With r2SCAN meta-GGA, we obtain for Pt4Pd6LiNi [I4/mmm] an energy of formation of -0.10 eV/atom.
Calculations on rhombohedral N₈SiZr₅ [R-3m] with PBE0 (remark: doubtful: the cell and its end members may not have kept one structure) yield an energy of mixing from Si3N4 and Zr3N4 in the Fd-3m structure of 185.5 meV/atom.
With HSE06 hybrid DFT, we obtain for tetragonal HfNiRh₂ [P4/mmm] (remark: without LO-TO splitting) a top optical phonon of 236 cm-1.
Calculations on CuAuSn [I4mm] with GGA-PBEsol yield a shear modulus (Hill average) of 25.65 GPa, a Young's modulus (Hill average) of 71.42 GPa, an elastic constant C11 of 113.4 GPa, an elastic constant C12 of 97.98 GPa, an elastic constant C13 of 97.84 GPa and an elastic constant C33 of 229.0 GPa.
Calculations on MnGa2S4 [P-3m1] with HSE06 hybrid DFT (remark: not the ground state) yield a net moment of 0.71 μB/atom.
Calculations on tetragonal InPtRh₂ [P4/mmm] with GGA-PBEsol yield a volume of 15.2 Å³/atom.
Calculations on LaPdMnGe2 [I-4m2] (-1% biaxial strain in the (110) plane) with SevenNet-0 (machine-learned potential) yield an energy relative to the unstrained cell of 1.230 meV/atom and a mean in-plane stress, positive in tension of -1.008 GPa.
With r2SCAN meta-GGA, we obtain for triclinic In₄S₂SeTe₃ [P1] (biaxially strained by +1% in the (010) plane) (remark: without LO-TO splitting) a top optical phonon of 336 cm-1.
With r2SCAN meta-GGA, we obtain for Ba2Mg2SiGe [Pmc21] (remark: doubtful: the gap is so narrow that the bands may be inverted) a mean electron mass of 1.17 m_e.
Calculations on TiZn [Pmma] (on the lattice of TiAl) with HSE06 hybrid DFT yield a density of states within about 0.4 eV of the Fermi level of 0.605 states/eV per atom.
With rVV10, we obtain for rhombohedral CdHg₃S₅Zn [R3m] (remark: doubtful: it includes the strain energy of another functional's geometry) an energy of formation of -0.42 eV/atom.
Calculations on MoRh6Al [P4/mmm] with r2SCAN+SOC yield a density of states within about 0.2 eV of the Fermi level of 0.592 states/eV per atom.